Calculated properties

Calculations on a free-standing [100] nanowire (d = 0.48 nm) of cubic AlRh (Pm-3m, cubic) (4 atoms per unit cell, composition Al2Rh2, T = 300 K, transport along the wire axis) with PBEsol on rescaled r2SCAN geometries (remark: not checked against measurements) yield a ballistic conductance of 2.16 G₀, an area-normalized ballistic conductance of 0.947 ×10¹⁵ S/m², a ballistic conductance per unit area normalised by its bulk value of 1.97, an electrical conductivity normalized to the bulk value for the same constant relaxation time of 1.52 and a relative contribution of the majority spin channel to the total ballistic conductance of 46 %.
With RPBE on rescaled r2SCAN geometries, we obtain for a free-standing [111] nanowire (d = 1.27 nm) of cubic AlNi (Pm-3m, cubic) (54 atoms per unit cell, composition Al27Ni27, T = 300 K, transport along the wire axis) (remark: not checked against measurements) a ballistic conductance of 13.5 G₀, an area-normalized ballistic conductance of 0.791 ×10¹⁵ S/m², a ballistic conductance per unit area normalised by its bulk value of 0.756 and an electrical conductivity normalized to the bulk value for the same constant relaxation time of 0.498.
With PBEsol on rescaled r2SCAN geometries, we obtain for a free-standing 0.76 nm diameter [0001] nanowire of MoP (P-6m2) (10 atoms per repeat, as Mo5P5, 300 K, current along the wire) (remark: not checked against measurements; functionals differ widely on its moments) a ballistic conductance at E − EF = -0.2 eV of 3.86 G₀, a ballistic conductance at E − EF = -0.1 eV of 3.55 G₀, a ballistic conductance at E − EF = +0.1 eV of 2.55 G₀ and a ballistic conductance at E − EF = +0.2 eV of 2.55 G₀.
Calculations on a free-standing [100] nanowire (d = 1.01 nm) of cubic W (Im-3m, cubic) (temperature 300 K, axial current flow, 16 atoms in the 1D unit cell) with RPBE on rescaled r2SCAN geometries (remark: not checked against measurements) yield a ballistic conductance of 13.8 G₀, an area-normalized ballistic conductance of 1.31 ×10¹⁵ S/m², a ballistic conductance per unit area normalised by its bulk value of 1.45 and an electrical conductivity normalized to the bulk value for the same constant relaxation time of 0.965.
With GGA-PBEsol, we obtain for a free-standing [111] nanowire (d = 0.44 nm) of cubic Pt (Fm-3m, cubic) (temperature 300 K, axial current flow, 7 atoms in the 1D unit cell) (remark: not checked against measurements) a ballistic conductance of 2.20 G₀, an area-normalized ballistic conductance of 1.10 ×10¹⁵ S/m², a ballistic conductance per unit area normalised by its bulk value of 0.522, an electrical conductivity normalized to the bulk value for the same constant relaxation time of 0.368 and a relative contribution of the majority spin channel to the total ballistic conductance of 68 %.
Calculations on a free-standing [100] nanowire (d = 0.92 nm) of cubic ScAl3 (Pm-3m, cubic) (16 atoms per unit cell, composition Al12Sc4, T = 300 K, transport along the wire axis) with PBEsol on rescaled r2SCAN geometries (remark: not checked against measurements; very sensitive to the Fermi level) yield a ballistic conductance of 2.84 G₀, an area-normalized ballistic conductance of 0.332 ×10¹⁵ S/m², a ballistic conductance per unit area normalised by its bulk value of 0.568 and an electrical conductivity normalized to the bulk value for the same constant relaxation time of 0.248.
Calculations on a free-standing [001] nanowire (d = 0.56 nm) of orthorhombic TiSi2 (Fddd, orthorhombic) (a < b < c setting, 15 atoms per wire unit cell, composition Ti5Si10, T = 300 K, transport along the wire axis) with PBEsol on rescaled r2SCAN geometries (remark: not checked against measurements; partly reconstructed from the ideal cut) yield a ballistic conductance of 0.858 G₀, an area-normalized ballistic conductance of 0.273 ×10¹⁵ S/m², a ballistic conductance per unit area normalised by its bulk value of 0.506, an electrical conductivity normalized to the bulk value for the same constant relaxation time of 0.150 and a relative contribution of the majority spin channel to the total ballistic conductance of 47 %.
Calculations on a free-standing [010] nanowire (d = 0.46 nm) of orthorhombic PtSi (Pnma, orthorhombic) (4 atoms per unit cell, composition Pt2Si2, T = 300 K, transport along the wire axis) with RPBE on rescaled r2SCAN geometries (remark: not checked against measurements; the relaxation wasn't fully converged; functionals differ widely on its moments; its moments gain little, and may vanish with more k-points) yield a ballistic conductance at E − EF = -0.2 eV of 2.49 G₀, a ballistic conductance at E − EF = -0.1 eV of 2.55 G₀, a ballistic conductance at E − EF = +0.1 eV of 3.29 G₀ and a ballistic conductance at E − EF = +0.2 eV of 3.50 G₀.
Calculations on a free-standing [001] nanowire (d = 0.47 nm) of orthorhombic RhSi (Pnma, orthorhombic) (8 atoms per unit cell, composition Rh4Si4, T = 300 K, transport along the wire axis) with PBEsol + non-self-consistent spin-orbit coupling on rescaled r2SCAN geometries (remark: not checked against measurements; partly reconstructed from the ideal cut) yield a ballistic conductance at E − EF = -0.2 eV of 1.82 G₀, a ballistic conductance at E − EF = -0.1 eV of 0.633 G₀, a ballistic conductance at E − EF = +0.1 eV of 0.612 G₀ and a ballistic conductance at E − EF = +0.2 eV of 1.74 G₀.
Calculations on a free-standing 0.56 nm diameter [111] nanowire of RuSi (Pm-3m) (10 atoms per repeat, as Ru5Si5, 300 K, current along the wire) with r2SCAN meta-GGA (remark: not checked against measurements; magnetic here, unlike the bulk, perhaps spuriously) yield a ballistic conductance at E − EF = -0.2 eV of 1.20 G₀, a ballistic conductance at E − EF = -0.1 eV of 1.03 G₀, a ballistic conductance at E − EF = +0.1 eV of 1.99 G₀ and a ballistic conductance at E − EF = +0.2 eV of 2.67 G₀.
With r2SCAN meta-GGA, we obtain for a free-standing [100] nanowire (d = 1.52 nm) of cubic Nb (Im-3m, cubic) (temperature 300 K, axial current flow, 33 atoms in the 1D unit cell) (remark: not checked against measurements; magnetic here, unlike the bulk, perhaps spuriously; functionals differ widely on its moments; its moments gain little, and may vanish with more k-points; the k-mesh may miscount a channel) a ballistic conductance of 24.0 G₀, an area-normalized ballistic conductance of 1.02 ×10¹⁵ S/m², a ballistic conductance per unit area normalised by its bulk value of 0.536, an electrical conductivity normalized to the bulk value for the same constant relaxation time of 0.354 and a relative contribution of the majority spin channel to the total ballistic conductance of 53 %.
With r2SCAN meta-GGA, we obtain for a free-standing [100] nanowire (d = 0.43 nm) of orthorhombic Ru2Si (Pnma, orthorhombic) (6 atoms per unit cell, composition Ru4Si2, T = 300 K, transport along the wire axis) (remark: not checked against measurements; magnetic here, unlike the bulk, perhaps spuriously) a ballistic conductance of 1.46 G₀, an area-normalized ballistic conductance of 0.764 ×10¹⁵ S/m², a ballistic conductance per unit area normalised by its bulk value of 1.52, an electrical conductivity normalized to the bulk value for the same constant relaxation time of 3.28 and a relative contribution of the majority spin channel to the total ballistic conductance of 66 %.
With PBEsol on rescaled r2SCAN geometries, we obtain for a free-standing [100] nanowire (d = 1.69 nm) of cubic Mo (Im-3m, cubic) (temperature 300 K, axial current flow, 45 atoms in the 1D unit cell) (remark: not checked against measurements) a ballistic conductance of 33.3 G₀, an area-normalized ballistic conductance of 1.17 ×10¹⁵ S/m², a ballistic conductance per unit area normalised by its bulk value of 0.892 and an electrical conductivity normalized to the bulk value for the same constant relaxation time of 0.498.
With RPBE on rescaled r2SCAN geometries, we obtain for a free-standing [100] nanowire (d = 0.46 nm) of tetragonal Mo2N (I4_1/amd, tetragonal) (6 atoms per unit cell, composition Mo4N2, T = 300 K, transport along the wire axis) (remark: not checked against measurements; run without spin, though it may be magnetic) a ballistic conductance of 1.88 G₀, an area-normalized ballistic conductance of 0.852 ×10¹⁵ S/m², a ballistic conductance per unit area normalised by its bulk value of 0.923 and an electrical conductivity normalized to the bulk value for the same constant relaxation time of 1.11.
With PBEsol on rescaled r2SCAN geometries, we obtain for a free-standing [110] nanowire (d = 1.34 nm) of cubic NiSi2 (Fm-3m, cubic) (41 atoms per unit cell, composition Ni14Si27, T = 300 K, transport along the wire axis) (remark: not checked against measurements) a ballistic conductance at E − EF = -0.2 eV of 8.73 G₀, a ballistic conductance at E − EF = -0.1 eV of 7.45 G₀, a ballistic conductance at E − EF = +0.1 eV of 9.57 G₀ and a ballistic conductance at E − EF = +0.2 eV of 10.2 G₀.
With r2SCAN meta-GGA, we obtain for a free-standing [2-1-10] nanowire (d = 0.92 nm) of hexagonal TaN (P-6m2, hexagonal) (18 atoms per unit cell, composition Ta9N9, T = 300 K, transport along the wire axis) (remark: not checked against measurements; magnetic here, unlike the bulk, perhaps spuriously; functionals differ widely on its moments) a ballistic conductance at E − EF = -0.2 eV of 4.06 G₀, a ballistic conductance at E − EF = -0.1 eV of 4.08 G₀, a ballistic conductance at E − EF = +0.1 eV of 4.45 G₀ and a ballistic conductance at E − EF = +0.2 eV of 4.46 G₀.
Calculations on a free-standing [100] nanowire (d = 1.48 nm) of tetragonal Al2Cu (I4/mcm, tetragonal) (72 atoms per unit cell, composition Al48Cu24, T = 300 K, transport along the wire axis) with r2SCAN meta-GGA (remark: not checked against measurements; partly reconstructed from the ideal cut; the k-mesh may miscount a channel) yield a ballistic conductance of 11.6 G₀, an area-normalized ballistic conductance of 0.522 ×10¹⁵ S/m², a ballistic conductance per unit area normalised by its bulk value of 0.562 and an electrical conductivity normalized to the bulk value for the same constant relaxation time of 0.330.
Calculations on a free-standing 0.66 nm diameter [110] nanowire of NbP (I41md) (10 atoms per repeat, as Nb5P5, 300 K, current along the wire) with PBEsol on rescaled r2SCAN geometries (remark: not checked against measurements; partly reconstructed from the ideal cut) yield a ballistic conductance at E − EF = -0.2 eV of 3.99 G₀, a ballistic conductance at E − EF = -0.1 eV of 3.90 G₀, a ballistic conductance at E − EF = +0.1 eV of 2.96 G₀ and a ballistic conductance at E − EF = +0.2 eV of 1.68 G₀.
With PBEsol + non-self-consistent spin-orbit coupling on rescaled r2SCAN geometries, we obtain for a free-standing [100] nanowire (d = 0.46 nm) of cubic Ag (Fm-3m, cubic) (temperature 300 K, axial current flow, 4 atoms in the 1D unit cell) (remark: not checked against measurements) a ballistic conductance of 3.00 G₀, an area-normalized ballistic conductance of 1.42 ×10¹⁵ S/m², a ballistic conductance per unit area normalised by its bulk value of 1.63 and an electrical conductivity normalized to the bulk value for the same constant relaxation time of 1.09.
Calculations on a free-standing [100] nanowire (d = 0.8 nm) of tetragonal WSi2 (I4/mmm, tetragonal) (12 atoms per unit cell, composition W4Si8, T = 300 K, transport along the wire axis) with PBEsol + non-self-consistent spin-orbit coupling on rescaled r2SCAN geometries (remark: not checked against measurements) yield a ballistic conductance at E − EF = -0.2 eV of 3.77 G₀, a ballistic conductance at E − EF = -0.1 eV of 2.69 G₀, a ballistic conductance at E − EF = +0.1 eV of 3.34 G₀ and a ballistic conductance at E − EF = +0.2 eV of 2.25 G₀.
With RPBE on rescaled r2SCAN geometries, we obtain for a free-standing 0.86 nm diameter [10-10] nanowire of Ru (P63/mmc) (20 atoms per repeat, 300 K, current along the wire) (remark: not checked against measurements; functionals differ widely on its moments) a ballistic conductance at E − EF = -0.2 eV of 6.07 G₀, a ballistic conductance at E − EF = -0.1 eV of 6.31 G₀, a ballistic conductance at E − EF = +0.1 eV of 6.68 G₀ and a ballistic conductance at E − EF = +0.2 eV of 6.10 G₀.
Calculations on a free-standing [100] nanowire (d = 1.5 nm) of orthorhombic NiSi (Pnma, orthorhombic) (76 atoms per unit cell, composition Ni38Si38, T = 300 K, transport along the wire axis) with RPBE on rescaled r2SCAN geometries (remark: not checked against measurements; the k-mesh may miscount a channel) yield a ballistic conductance of 7.58 G₀, an area-normalized ballistic conductance of 0.322 ×10¹⁵ S/m², a ballistic conductance per unit area normalised by its bulk value of 0.505 and an electrical conductivity normalized to the bulk value for the same constant relaxation time of 0.344.
With r2SCAN meta-GGA, we obtain for a free-standing 0.61 nm diameter [110] nanowire of NbAs (I41md) (8 atoms per repeat, as Nb4As4, 300 K, current along the wire) (remark: not checked against measurements; partly reconstructed from the ideal cut) a ballistic conductance at E − EF = -0.2 eV of 2.98 G₀, a ballistic conductance at E − EF = -0.1 eV of 3.00 G₀, a ballistic conductance at E − EF = +0.1 eV of 3.00 G₀ and a ballistic conductance at E − EF = +0.2 eV of 3.00 G₀.
With r2SCAN meta-GGA, we obtain for a free-standing [010] nanowire (d = 0.58 nm) of orthorhombic IrSi (Pnma, orthorhombic) (6 atoms per unit cell, composition Ir3Si3, T = 300 K, transport along the wire axis) (remark: not checked against measurements; magnetic here, unlike the bulk, perhaps spuriously; its moments gain little, and may vanish with more k-points) a ballistic conductance at E − EF = -0.2 eV of 2.65 G₀, a ballistic conductance at E − EF = -0.1 eV of 2.19 G₀, a ballistic conductance at E − EF = +0.1 eV of 1.75 G₀ and a ballistic conductance at E − EF = +0.2 eV of 2.08 G₀.